Calculated properties

Formula; Case; Functional; Remark; Mean effective coordination number (ECoN) of Zn; avg. bond length (Zn) [angstrom]; Average q_Bader(Zn) [e]; Average bond vector change in regions remote from the dopants [angstrom]
(100) slab in vacuum with 7 cation layers cleaved from bulk rock-salt MgO (space group Fm-3m); 3×3 cell, bare, doped with 1 Zn for Mg per 79 Å² cell, dopants in the middle layers; r2SCAN+rVV10; not checked against measurements; 6.0; 2.122; 1.28; 0.00